Simulation summary

[PBE+D3(BJ)] LiNbNCl (P-6m2), +1.6% biaxial strain in the (0001) plane: electronic density of states near the Fermi level (within about 0.2 eV) = 0.556 states/eV per atom, strain energy per atom = 6.981 meV per atom, direction-averaged in-plane stress σ_ip (positive for tension) = 5.337 GPa